Computed values

Task: estimate the r²SCAN result for YMnAsO6 in P312 (temperature: 300).
Answer: share of the heat-carrying phonons' scattering that is by four-phonon collisions at 300 K by the Boltzmann equation in r2SCAN 3.2 %, free path beyond which half of the heat is carried at 300 K by the Boltzmann equation in r2SCAN 39.6 nm and ratio of the lattice thermal conductivity to the linear expansion at 300 K in r2SCAN 3.06 MW/m

Task: estimate the r²SCAN result for Sr3Ta2O8 in I4_1/a (temperature: 300).
Answer: share of the heat-carrying phonons' scattering that is by four-phonon collisions at 300 K by the Boltzmann equation in r2SCAN 4.7 % and free path beyond which half of the heat is carried at 300 K by the Boltzmann equation in r2SCAN 25.0 nm

Task: estimate the r²SCAN result for Ge13Se3 in Pmma (temperature: 300).
Answer: share of the heat-carrying phonons' scattering that is by four-phonon collisions at 300 K by the Boltzmann equation in r2SCAN 15.8 % and free path beyond which half of the heat is carried at 300 K by the Boltzmann equation in r2SCAN 25.3 nm

Q: What does r²SCAN give for LiCaTa2O4F in P-6c2 (temperature: 300)?
A: The share of the heat-carrying phonons' scattering that is by four-phonon collisions at 300 K by the Boltzmann equation in r2SCAN is 32.0 % and the free path beyond which half of the heat is carried at 300 K by the Boltzmann equation in r2SCAN is 13.6 nm.

Q: What does r²SCAN give for BiSb7O19 in Pc (temperature: 300)?
A: The share of the heat-carrying phonons' scattering that is by four-phonon collisions at 300 K by the Boltzmann equation in r2SCAN is 5.7 % and the free path beyond which half of the heat is carried at 300 K by the Boltzmann equation in r2SCAN is 20.5 nm.

Q: What does r2SCAN+rVV10 give for Fe(OH)F in R3m (temperature: 300)?
A: The share of the heat-carrying phonons' scattering that is by four-phonon collisions at 300 K by the Boltzmann equation in r2SCAN is 18.1 % and the free path beyond which half of the heat is carried at 300 K by the Boltzmann equation in r2SCAN is 12.7 nm.

Task: estimate the r²SCAN result for Pb2GeTa4O13 in P2_1 (temperature: 300).
Answer: share of the heat-carrying phonons' scattering that is by four-phonon collisions at 300 K by the Boltzmann equation in r2SCAN 15.5 % and free path beyond which half of the heat is carried at 300 K by the Boltzmann equation in r2SCAN 3.4 nm

Q: What does r²SCAN give for MnGe2O6 in Pnnm (temperature: 300, grain: 20)?
A: The share of the heat-carrying phonons' scattering that is by four-phonon collisions at 300 K by the Boltzmann equation in r2SCAN is 2.9 % and the free path beyond which half of the heat is carried at 300 K by the Boltzmann equation in r2SCAN is 80.9 nm.

Task: estimate the r²SCAN result for NbSiO4 in I41/amd (temperature: 300).
Answer: share of the heat-carrying phonons' scattering that is by four-phonon collisions at 300 K by the Boltzmann equation in r2SCAN 5.7 % and free path beyond which half of the heat is carried at 300 K by the Boltzmann equation in r2SCAN 56.1 nm

Task: estimate the r²SCAN result for CsB6As5 in C2/m (temperature: 300).
Answer: share of the heat-carrying phonons' scattering that is by four-phonon collisions at 300 K by the Boltzmann equation in r2SCAN 7.0 % and free path beyond which half of the heat is carried at 300 K by the Boltzmann equation in r2SCAN 19.5 nm

Q: What does r²SCAN give for Ho6ReO12 in P21/c (temperature: 300)?
A: The share of the heat-carrying phonons' scattering that is by four-phonon collisions at 300 K by the Boltzmann equation in r2SCAN is 25.2 % and the free path beyond which half of the heat is carried at 300 K by the Boltzmann equation in r2SCAN is 11.3 nm.

Task: estimate the r2SCAN+rVV10 result for TlHg3Cd3SnAs3Se12 in R3 (temperature: 300).
Answer: share of the heat-carrying phonons' scattering that is by four-phonon collisions at 300 K by the Boltzmann equation in r2SCAN 24.8 % and free path beyond which half of the heat is carried at 300 K by the Boltzmann equation in r2SCAN 3.8 nm

Q: What does r2SCAN+rVV10 give for CsMnP in P4/nmm (temperature: 300)?
A: The share of the heat-carrying phonons' scattering that is by four-phonon collisions at 300 K by the Boltzmann equation in r2SCAN is 11.0 % and the free path beyond which half of the heat is carried at 300 K by the Boltzmann equation in r2SCAN is 36.9 nm.

Q: What does r²SCAN give for VF2 in Pbca (temperature: 300)?
A: The share of the heat-carrying phonons' scattering that is by four-phonon collisions at 300 K by the Boltzmann equation in r2SCAN is 6.7 % and the free path beyond which half of the heat is carried at 300 K by the Boltzmann equation in r2SCAN is 24.1 nm.

Q: What does r2SCAN+rVV10 give for NiSnO3 in R-3 (temperature: 300)?
A: The share of the heat-carrying phonons' scattering that is by four-phonon collisions at 300 K by the Boltzmann equation in r2SCAN is 3.0 % and the free path beyond which half of the heat is carried at 300 K by the Boltzmann equation in r2SCAN is 112.1 nm.

Task: estimate the r²SCAN result for SrTeO3 in P2_1/c (temperature: 300).
Answer: share of the heat-carrying phonons' scattering that is by four-phonon collisions at 300 K by the Boltzmann equation in r2SCAN 9.2 % and free path beyond which half of the heat is carried at 300 K by the Boltzmann equation in r2SCAN 27.5 nm

Task: estimate the r²SCAN result for Bi2ZnO6 in P4_2/mnm (temperature: 300, grain: 50).
Answer: share of the heat-carrying phonons' scattering that is by four-phonon collisions at 300 K by the Boltzmann equation in r2SCAN 6.9 %, free path beyond which half of the heat is carried at 300 K by the Boltzmann equation in r2SCAN 31.5 nm and share of the lattice thermal conductivity in r2SCAN at 300 K that is left in grains of 50 nm 57 %

Task: estimate the r2SCAN+rVV10 result for Tl2SrSb4Si4O20 in P-31m (temperature: 300).
Answer: share of the heat-carrying phonons' scattering that is by four-phonon collisions at 300 K by the Boltzmann equation in r2SCAN 9.0 % and free path beyond which half of the heat is carried at 300 K by the Boltzmann equation in r2SCAN 17.5 nm

Q: What does r²SCAN give for Pb3BiNiNb3O13 in P1 (temperature: 300)?
A: The share of the heat-carrying phonons' scattering that is by four-phonon collisions at 300 K by the Boltzmann equation in r2SCAN is 23.0 % and the free path beyond which half of the heat is carried at 300 K by the Boltzmann equation in r2SCAN is 1.4 nm.

Q: What does r²SCAN give for BaLa2Mn4As4O2 in I4/mmm (temperature: 300)?
A: The share of the heat-carrying phonons' scattering that is by four-phonon collisions at 300 K by the Boltzmann equation in r2SCAN is 11.3 % and the free path beyond which half of the heat is carried at 300 K by the Boltzmann equation in r2SCAN is 21.7 nm.

Q: What does r²SCAN give for GeSi15C16 in I-43m (temperature: 300)?
A: The share of the heat-carrying phonons' scattering that is by four-phonon collisions at 300 K by the Boltzmann equation in r2SCAN is 1.1 %.

Task: estimate the r²SCAN result for vaterite LuBO3 in C2/c (temperature: 300).
Answer: share of the heat-carrying phonons' scattering that is by four-phonon collisions at 300 K by the Boltzmann equation in r2SCAN 7.8 % and free path beyond which half of the heat is carried at 300 K by the Boltzmann equation in r2SCAN 76.2 nm

Task: estimate the r²SCAN result for AlCr(BO3)2 in C2/m (temperature: 300, grain: 20).
Answer: share of the heat-carrying phonons' scattering that is by four-phonon collisions at 300 K by the Boltzmann equation in r2SCAN 3.1 % and free path beyond which half of the heat is carried at 300 K by the Boltzmann equation in r2SCAN 55.2 nm

Task: estimate the r²SCAN result for SrCa2Co3N3 in Cmmm (temperature: 300).
Answer: share of the heat-carrying phonons' scattering that is by four-phonon collisions at 300 K by the Boltzmann equation in r2SCAN 10.5 % and free path beyond which half of the heat is carried at 300 K by the Boltzmann equation in r2SCAN 40.1 nm